crystal & space group & system & functional & remark & result \\
\hline
ZrN & Fm-3m & free-standing 0.45 nm diameter [100] nanowire, 6 atoms per repeat, as Zr3N3, 300 K, current along the wire & PBEsol on rescaled r2SCAN geometries & not checked against measurements; run without spin, though it may be magnetic & ballistic conductance (Fermi level shifted by -0.2 eV) 1.00 G₀; ballistic conductance (Fermi level shifted by -0.1 eV) 1.02 G₀; ballistic conductance (Fermi level shifted by +0.1 eV) 1.98 G₀; ballistic conductance (Fermi level shifted by +0.2 eV) 2.01 G₀ \\
fluorinated (-111) surface of monoclinic HfO$_{2}$ with 18.3 F atoms per nm² & - & surface Hf atom (bonded to 3 F and 4 O, and to O of the adsorbate; 2.7 Å below the adsorbate-free surface's top heavy atom) beside adsorbed atomic O, θ = 0.76 nm⁻² & r2SCAN+rVV10 & the surface is metastable, as it has a lower form; a bond of the surface opens & shortest bond length Hf-F 1.99 Å; longest bond length Hf-F 2.23 Å; shortest bond length Hf-O 2.07 Å; longest bond length Hf-O 2.21 Å; bond length Hf-O (to the adsorbate) 2.23 Å \\
reaction Ru(CO)4* → Ru(CO)3* + CO* on Ru/Si-terminated CsCl-type RuSi(110) precovered with 4.1 CO per nm² & - & surface cell area 0.97 nm² & RPBE//rev-vdW-DF2 & it may split as it lands; the barrier may be too high, as the path starts above the reactants' lowest state; the saddle has no imaginary mode on a rigid slab & activation barrier from the adsorbed reactant 0.26 eV \\
a shorted capacitor of wurtzite Al0.67Sc0.33N (0001) between Pt(111) electrodes & - & 8 cation planes thick, ordered alloy with zigzag chains of the rarer cation, fcc Pt strained to fit the film, single domain, with 1/3 F added for each outermost cation at its top interface, polarized toward the top interface, planes counted from the interface that the polarization points away from & r2SCAN+rVV10 & not checked against measurements & density of states at the Fermi level in cation plane 1 0.020 per eV per cation; density of states at the Fermi level in cation plane 2 0.0037 per eV per cation; density of states at the Fermi level in cation plane 3 0.00038 per eV per cation; density of states at the Fermi level in cation plane 4 8.2e-05 per eV per cation; density of states at the Fermi level in cation plane 5 4e-05 per eV per cation; density of states at the Fermi level in cation plane 6 0.00030 per eV per cation \\
hexagonal lanthanum(III) oxide & - & point defect Mn$_{La}$, charge +1, spin 3/2, about Cs symmetry, nucleus: La with 7 O at 2.32 to 2.71 Å, 3.36 Å from the atom with the most spin, mean of 3 alike & r2SCAN on HSE06 geometries & hardly checked against measurements for such a metal; this charge is never the stable one; the isotropic part lacks core polarization & isotropic ¹³⁹La hyperfine coupling a 16.0 MHz; axial ¹³⁹La hyperfine coupling b (A∥ = a + 2b) 1.44 MHz \\
m-zirconium oxide & - & point defect Nb$_{Zr}$, overall spin moment 1 μB when the defect charge is 0, 2 μB when it is -1 & hybrid DFT (HSE06) & the host also self-traps holes; such values missed their lab check & emission width at 0 K (hole capture at charge -1) 0.55 eV \\
a regular As-As bond with added F near the interface of Al2O3 on As-terminated GaAs(001) & - & 1.0 Å into the GaAs from interface 1, the upper As-terminated (001) face of GaAs against Al2O3 & hybrid DFT (HSE06) & one site in one model; the passivant doesn't stay bonded at the defect; the defect moves or rebonds away from this site; not checked against measurements & binding energy (positive if bound) relative to a free F atom (charge 0 before and after) 4.31 eV \\
AlN (wurtzite), In content 8.33% and Gd content 8.33% of cation sites & - & stress-free, one Al$_{40}$In$_{4}$Gd$_{4}$N$_{48}$ SQS, homogeneous ferroelectric reversal along the path through the layered-hexagonal nonpolar reference & DFT (r2SCAN) & not checked against measurements & switching barrier 288.1 meV per formula unit; energy of the reversed state relative to the start, with the dopants left in place 4.2 meV per formula unit; spontaneous polarization (half the charge switched along c) 125.4 μC/cm² \\
bare W(100) & - & one impact of a neutral 25 eV He atom, incident along the normal, on a line that passes 1.21 Å from W at the top and 1.58 Å from W at the top, slab at 0 K, at the moment of the greatest force on the projectile & r2SCAN molecular dynamics & the slab is thin for this impact; one trajectory, not a mean & depth of the projectile (below the host's highest atom, negative above it) 7.34 Å \\
amorphous In-Ga-Zn oxide (In:Ga:Zn = 10:1:1) & - & O atom (bonded to 2 In and 1 Zn; 3.95 Å from the defect) at an O vacancy (charge 0; the missing O was bonded to 4 In; nearest metals In at 1.8 Å, In at 2.0 Å, In at 2.4 Å, In at 2.7 Å and In at 3.9 Å) & HSE06 on r2SCAN geometries & such values missed their lab check; a learned potential made the glass & quadrupole coupling C_Q of ¹⁷O 3.14 MHz \\
bare Ta(110) & - & ordered monolayer of the phosphonic acid C11H26NO3P (R-PO(OH)2 → RPO3H* + ½ H2, R = 11-aminoundecyl) & rev-vdW-DF2 & not checked against measurements; a small difference, which magnifies errors & reaction energy per added molecule (on going from 3.72 to 4.35 per nm², negative if favourable) -3.8 eV; reaction energy per added molecule (on going from 4.35 to 5.21 per nm², negative if favourable) -3.6 eV \\
α-gallium(III) nitride & - & V$_{Ga}$-Cd$_{Ga}$ pair, overall spin moment 3 μB when the defect charge is -1, 2 μB when it is -2 & DD-r2SCAN & the spin is unsure; the pair isn't bound at some charges & mass-weighted displacement ΔQ between the charge states (-1/-2) 1.75 amu^½ Å; largest displacement of an atom between the charge states (-1/-2) 0.12 Å \\
silver (111) surface, bare before adsorption, with 13.9 × 10¹⁴ O atoms/cm² adsorbed & - & removal of one surface atom as Ag(g), 0.86 nm² surface cell & RPBE//r2SCAN+rVV10 & not checked against measurements; a rebuilt layer, which a real surface needn't reach; an upper bound & removal energy (at the easiest site found, with any ligands taken from the surface) 2.08 eV \\
bare Mo(110) & - & ordered monolayer of the carboxylic acid C12H25NO2 (R-COOH → RCOO* + ½ H2, R = 11-aminoundecyl), 4.77 molecules per nm², 1 per cell & r2SCAN+rVV10 on rev-vdW-DF2 geometries & not checked against measurements & work function of the uncoated surface 4.76 eV \\
C (carbon) & No. 227 & point defect Hf$_{C}$, charge -1, spin 1/2, about D2d symmetry, nucleus: C with 3 C at 1.49 Å and 1 Hf at 1.92 Å, 1.92 Å from the atom with the most spin, mean of 4 alike & PBEsol on HSE06 geometries & - & isotropic ¹³C hyperfine coupling a -6.16 MHz; axial ¹³C hyperfine coupling b (A∥ = a + 2b) -0.41 MHz; net spin on the atom (in its Voronoi cell) 0.022 electrons \\
a Si vacancy with added 4 H near the interface of HfO2/SiO2 on Si(001) & - & 3.0 Å into the Si from interface 1, the upper (001) face of Si against SiO2 & DFT (r2SCAN) & one site in one model; shallow levels aren't counted & stable charge across the gap of Si 0.00 e \\
amorphous Ga-Zn-O with Ga:Zn = 5:1 & - & Ga atom (neighbours O at 1.85, 1.91 and 1.92 Å; nearest metal Zn at 2.86 Å; 1.73 Å from the defect) with the most spin in its sphere at an O vacancy with two H 2.3 and 2.4 Å away (charge +1; as H2; the missing O was bonded to 3 Ga; the metals nearest to the vacant site are Ga at 1.7 Å, Ga at 2.6 Å, Ga at 2.8 Å, Ga at 2.9 Å and Ga at 3.4 Å) & HSE06 on r2SCAN geometries & not checked against measurements; a learned potential made the glass; this method's Ga and In couplings were 30 to 70% too small in two measured radicals; the isotropic part lacks core polarization; this form is never the stable one in HSE06 & isotropic ⁶⁹Ga hyperfine coupling 4131 MHz; principal ⁶⁹Ga hyperfine value (smallest in size) 4045 MHz; principal ⁶⁹Ga hyperfine value (middle in size) 4046 MHz; principal ⁶⁹Ga hyperfine value (largest in size) 4302 MHz \\
Ru (ruthenium metal) & No. 194 & Mo-N pair (Mo on Ru's site and interstitial N), 96-site cell, d$_{pair}$ = 3.63 Å, 2 host neighbors in common, CN(N–Ru) = 6 & PBEsol on rescaled r2SCAN geometries & not checked against measurements; may not be converged with the k-mesh & binding energy (positive if they attract) 0.034 eV \\
lone W adatom on two epitaxial Rh monolayers strained to the in-plane lattice of the underlying Ir(111) & - & - & RPBE & the same calculation in r2SCAN+rVV10 missed its lab check on metal adatoms; the added element's arrangement is assumed & adsorption energy from the free atom (negative if bound) -6.295 eV \\
hafnium solute at the Σ11[1-10](113) symmetrical tilt grain boundary in face-centered cubic copper & - & solute swapped for a Cu atom 2.2 Å from the plane of the boundary, one per 0.85 nm² of boundary area & DFT (r2SCAN) & this method missed its lab check & segregation energy from a substitutional site in bulk Cu (negative if bound) -0.11 eV \\
antiparallel bilayer of Bi2Se3 in AbCaB CbAcB stacking & - & site order: bottom to top, uppercase = anion & HSE06-D3(BJ) on r2SCAN+rVV10 geometries & not checked against measurements; rough at this method's coarser settings & electrostatic potential step (vacuum above minus below) 5.7 mV \\
hydroxylated bixbyite Y2O3(111), with 3.1 bridging OH per nm² & - & etch step *Y + *OH + HCl(g) + H2O(g) → *Y-Cl + H2O(g) + H2O(g) (HCl turning OH into H2O, with H2O as the proton's relay), 1.94 nm² surface cell & HSE06-D3(BJ)//r2SCAN+rVV10 & not checked against measurements & co-adsorption energy of both molecules before reaction (negative if bound) -1.08 eV; reaction energy (from the separated reactants to the separated products) -1.24 eV; reaction energy (from the separated reactants to the adsorbed products, before desorption) -2.86 eV; desorption energy of both gaseous products 1.62 eV \\
a-In–Ga–Zn–O with cation ratio In:Ga:Zn = 3:1:1 & - & O atom (bonded to 2 Ga and 1 Zn; 2.64 Å from the defect) at an O vacancy (charge 0; the missing O was bonded to 2 In and 1 Ga; nearest metals In at 1.6 Å, Ga at 1.7 Å, In at 2.2 Å, In at 3.1 Å and Zn at 3.5 Å) & LAK on r2SCAN geometries & such values missed their lab check; a learned potential made the glass & quadrupole coupling C_Q of ¹⁷O 5.41 MHz \\
h-boron nitride & - & B$_{N}$-Al$_{B}$ pair, at the measured lattice, charge +1, spin 1/2, about Cs symmetry, nucleus: Al with 3 N at 1.77 to 1.99 Å, part of the defect, 2.19 Å from the atom with the most spin & DD-PBE0 on HSE06 geometries & the isotropic part lacks core polarization & isotropic ²⁷Al hyperfine coupling a 161 MHz; axial ²⁷Al hyperfine coupling b (A∥ = a + 2b) 17.0 MHz \\